Computed values

r²SCAN+U gives rhombohedral AmO4U (R-3m) an electron density-of-states effective mass of 4.6 m₀, a CB effective density of states at 300 K of 2.5e+20 cm⁻³, an energy offset of the next same-spin conduction band of 0.03 eV, an energy distance to the bottom of the conduction band of opposite spin of 0.54 eV, a hole eff. mass of 3.4 m₀ and a valence-band density-of-states effective mass of 3.4 m₀.

r²SCAN+rVV10 gives rhombohedral EuI6Rb4 (R-3c) an electron density-of-states effective mass of 0.24 m₀, a CB effective density of states at 300 K of 2.9e+18 cm⁻³, an energy offset of the next same-spin conduction band of 0.31 eV, an energy distance to the bottom of the conduction band of opposite spin of 0.06 eV, a valence-band density-of-states effective mass of 37 m₀ and a VB effective density of states at 300 K of 5.7e+21 cm⁻³.

r²SCAN gives monoclinic O7Si2YbZr (C2) an electron density-of-states effective mass of 2.4 m₀, a CB effective density of states at 300 K of 9.3e+19 cm⁻³, an energy offset of the second conduction band from the first of 0.21 eV and a VB1–VB2 splitting of 0.01 eV.

r²SCAN+rVV10 gives orthorhombic C8H14I2N2 (Cmce) an electron density-of-states effective mass of 12 m₀, a CB effective density of states at 300 K of 1.1e+21 cm⁻³, an energy offset of the second conduction band from the first of 0.00 eV, a hole eff. mass of 1.6 m₀, a valence-band density-of-states effective mass of 4.5 m₀ and a VB effective density of states at 300 K of 2.4e+20 cm⁻³.

r²SCAN+rVV10 gives C12H10CdN2O8 (P2/c) an electron density-of-states effective mass of 5.1 m₀, a CB effective density of states at 300 K of 2.9e+20 cm⁻³, an energy offset of the second conduction band from the first of 0.17 eV, a hole eff. mass of 6.2 m₀, a valence-band density-of-states effective mass of 6.5 m₀ and a VB effective density of states at 300 K of 4.1e+20 cm⁻³.

r²SCAN+U predicts that olivine CoMgO4Si has an electron density-of-states effective mass of 14 m₀, a CB effective density of states at 300 K of 1.3e+21 cm⁻³, an energy offset of the next same-spin conduction band of 0.00 eV, a hole eff. mass of 4.9 m₀, a valence-band density-of-states effective mass of 4.2 m₀ and a VB effective density of states at 300 K of 2.2e+20 cm⁻³.

r²SCAN+U gives cubic CoCs3N6O12 (Fm-3) an electron density-of-states effective mass of 15 m₀, a CB effective density of states at 300 K of 1.4e+21 cm⁻³, an energy offset of the second conduction band from the first of 0.00 eV, a hole eff. mass of 3.7 m₀, a valence-band density-of-states effective mass of 19 m₀ and a VB effective density of states at 300 K of 2.1e+21 cm⁻³.

r²SCAN predicts that GdIn3S6 (P21/m) has an electron density-of-states effective mass of 0.20 m₀, a CB effective density of states at 300 K of 2.3e+18 cm⁻³, an energy offset of the next same-spin conduction band of 0.32 eV, an energy distance to the bottom of the conduction band of opposite spin of 0.02 eV, a hole eff. mass of 1.4 m₀ and a valence-band density-of-states effective mass of 2.0 m₀.